According to HSE06, Na on Mg's site next to Ti on Mg's site in MgO (Fm-3m) (charge 0, spin 1/2, about Cs symmetry, nucleus: Mg with 6 O at 2.08 to 2.13 Å, 2.98 Å from the atom with the most spin, mean of 2 alike) (remark: the isotropic part lacks core polarization) has a smallest-magnitude principal value of the ²⁵Mg hyperfine tensor of -0.29 MHz, a magnesium-25 hyperfine interaction along the principal axis of second-strongest coupling of -0.29 MHz and a principal value of A(²⁵Mg) with the greatest magnitude of -0.78 MHz.